When a neutral Ga vacancy (site 1 of 2) in Ga2O3 (Ia-3) (40-atom cell) is calculated with PBEsol+D3(BJ), the cell spin magnetic moment is 3 μ_B and the largest single-site spin moment (m_max) is 0.599 μ_B.

When Cd_Ag in monoclinic AgCsTeS3 (P2_1/c, No. 14) (site fraction 1/4) is calculated with r²SCAN (remark: doubtful), the cell spin magnetic moment is 1 μ_B.

We ran DFT-LDA on S substituting for Cl (site 3 of 3) in a sheet of VNICl3 (5.56% S) and found that its cell spin magnetic moment is 1.001 μ_B and its largest single-site spin moment (m_max) is 0.285 μ_B.

When neutral V_Al (next to 1 As and 3 P) in trigonal AlGa2PAs2 (P3m1, No. 156) (48 atoms/cell) is calculated with DFT-LDA (remark: doubtful), the cell spin magnetic moment is 0.401 μ_B and the largest single-site spin moment (m_max) is 0.038 μ_B.

When Mn_Cd (next to 1 Se and 3 Te) in monoclinic Hg2Cd2SeTe3 (Pm, No. 6) (site fraction 1/8) is calculated with r2SCAN+rVV10 (remark: doubtful: the moment doesn't fit the electron count, so bands are partly filled on this k-mesh), the cell spin magnetic moment is 4.889 μ_B and the largest single-site spin moment (m_max) is 4.421 μ_B.

When Te substituting for Br (3-fold site) in KBr2Cl (Cm) (1 in 16) is calculated with GGA-PBEsol, the cell spin magnetic moment is 1 μ_B and the largest single-site spin moment (m_max) is 0.327 μ_B.

We ran r²SCAN on Mo_Cr in cubic Rh7Cr (Fm-3m, No. 225) (site fraction 1/4) (remark: doubtful) and found that its cell spin magnetic moment is 7.001 μ_B.

We ran r2SCAN+rVV10 on Bi_Mg in cubic MgO2 (site fraction 1/16) and found that its cell spin magnetic moment is 1 μ_B and its largest single-site spin moment (m_max) is 0.414 μ_B.

When N_O (4-fold site) in rhombohedral SnBi2CaO6 (R3, No. 146) (site fraction 1/18) is calculated with r²SCAN, the cell spin magnetic moment is 1 μ_B and the largest single-site spin moment (m_max) is 0.637 μ_B.

We ran GGA-PBEsol on Pb_Ga (site 3 of 7) in rhombohedral Ga7P2As4Sb (R3m, No. 160) (site fraction 1/21) (remark: doubtful: it relaxed to a cell whose proportions differ from the given one's by over 8%) and found that its cell spin magnetic moment is 0.281 μ_B and its largest single-site spin moment (m_max) is 0.035 μ_B.

When neutral V_Cs in monoclinic CaCs2Se2 (C2/c, No. 15) (30 atoms/cell) is calculated with r²SCAN (remark: doubtful), the cell spin magnetic moment is 0.112 μ_B and the largest single-site spin moment (m_max) is 0.051 μ_B.

We ran r2SCAN+D3(BJ) on As_Se (next to 1 Ge and 1 Si) in tetragonal SnGe2SiSe8 (P-4, No. 81) (site fraction 1/16) and found that its cell spin magnetic moment is 1 μ_B and its largest single-site spin moment (m_max) is 0.388 μ_B.

We ran GGA-PBEsol on neutral V_N in monoclinic Al3Sc3N2O6 (C2/m, No. 12) (28 atoms/cell) (remark: doubtful: the moment doesn't fit the electron count, so bands are partly filled on this k-mesh) and found that its cell spin magnetic moment is 0.625 μ_B and its largest single-site spin moment (m_max) is 0.120 μ_B.

When a neutral Ga interstitial in In2GaAl5N8 (Cm) (32-atom cell) is calculated with r2SCAN+D3(BJ) (remark: doubtful: the moment doesn't fit the electron count, so bands are partly filled on this k-mesh), the cell spin magnetic moment is 0.778 μ_B and the largest single-site spin moment (m_max) is 0.063 μ_B.

When Pb_Tl in cubic ReTl2Cl6 (Fm-3m, No. 225) (site fraction 1/8) is calculated with BLYP (remark: not the ground state), the cell spin magnetic moment is 11 μ_B and the largest single-site spin moment (m_max) is 2.131 μ_B.

We ran r2SCAN+D3(BJ)-ATM on Sn_P in hexagonal Ca3Sr3As4P2 (P-62m, No. 189) (site fraction 1/6) (remark: doubtful) and found that its cell spin magnetic moment is 0.500 μ_B and its largest single-site spin moment (m_max) is 0.089 μ_B.

When Mn substituting for Sc (14-fold site) in Mg5Sc3 (Cmmm) (1 in 12) is calculated with r2SCAN+rVV10 (remark: doubtful), the cell spin magnetic moment is 2.595 μ_B.

We ran r2SCAN+D3(BJ) on Te_As in trigonal Ga2In2AsSb3 (P3m1, No. 156) (site fraction 1/4) (remark: doubtful) and found that its cell spin magnetic moment is 0.444 μ_B and its largest single-site spin moment (m_max) is 0.076 μ_B.

When Cd substituting for Ga (site 4 of 4) in Ga4Al2BP7 (R3m) (1 in 16) is calculated with r²SCAN (remark: doubtful: the moment doesn't fit the electron count, so bands are partly filled on this k-mesh), the cell spin magnetic moment is 0.556 μ_B and the largest single-site spin moment (m_max) is 0.098 μ_B.

We ran r²SCAN on neutral Bi_Ca in cubic BiAgCaSr (F-43m, No. 216) (32 atoms/cell) (remark: doubtful) and found that its cell spin magnetic moment is 1.086 μ_B.

When Cd substituting for Li in layered LiRhO2 (R-3m) (1 in 13) is calculated with r²SCAN (remark: doubtful: the moment doesn't fit the electron count, so bands are partly filled on this k-mesh), the cell spin magnetic moment is 0.854 μ_B and the largest single-site spin moment (m_max) is 0.077 μ_B.

When Na_Ba (20-fold site) in orthorhombic Ba2SiO4 (Pnma, No. 62) (site fraction 1/8) is calculated with BEEF-vdW, the cell spin magnetic moment is 0.998 μ_B and the largest single-site spin moment (m_max) is 0.230 μ_B.

We ran r²SCAN on neutral V_Rh in monoclinic RhAgF4 (P2_1/c, No. 14) (24 atoms/cell) (remark: doubtful) and found that its cell spin magnetic moment is 2.997 μ_B.

When neutral V_In (site 2 of 2) in rhombohedral In2MgGeO6 (R3, No. 146) (40 atoms/cell) is calculated with DFT-LDA, the cell spin magnetic moment is 3 μ_B and the largest single-site spin moment (m_max) is 0.543 μ_B.

We ran HSE on neutral Ru_i in cubic RuKFr2F6 (Fm-3m, No. 225) (30 atoms/cell) and found that its cell spin magnetic moment is 5 μ_B and its largest single-site spin moment (m_max) is 2.357 μ_B.

We ran r²SCAN on Mo_Hf in hexagonal Co3MnHf2 (P6_3/mmc, No. 194) (site fraction 1/12) (remark: not the ground state; doubtful: the run may have ended in a false, metastable or unconverged electronic or spin state) and found that its cell spin magnetic moment is 34.2 μ_B.

When W_Ge in chalcopyrite CdGeAs2 (site fraction 1/8) is calculated with r²SCAN, the cell spin magnetic moment is 1.926 μ_B and the largest single-site spin moment (m_max) is 1.205 μ_B.

We ran r2SCAN+rVV10 on Re substituting for Sb (next to 6 Se) in Sb2Se2Te (R3m) (7.14% Re) and found that its cell spin magnetic moment is 2 μ_B and its largest single-site spin moment (m_max) is 1.280 μ_B.

We ran r2SCAN+D4 on Zn substituting for C in CuCNS (P63mc) (1 in 8) and found that its cell spin magnetic moment is 2 μ_B and its largest single-site spin moment (m_max) is 1.050 μ_B.

When neutral Mg_Ga (site 2 of 2) in monoclinic Ga2Mg3GeO8 (Cm, No. 8) (28 atoms/cell) is calculated with optPBE-vdW, the cell spin magnetic moment is 0.999 μ_B and the largest single-site spin moment (m_max) is 0.420 μ_B.

We ran vdW-DF-cx on Sc_Mg in wolframite-type WMgO4 (P2/c, No. 13) (site fraction 1/4) and found that its cell spin magnetic moment is 1 μ_B and its largest single-site spin moment (m_max) is 0.328 μ_B.

When Bi_Cu in monoclinic Cu2Na3SbO6 (C2/m, No. 12) (site fraction 1/6) is calculated with GGA-PBEsol (remark: not the ground state), the cell spin magnetic moment is 4 μ_B and the largest single-site spin moment (m_max) is 0.550 μ_B.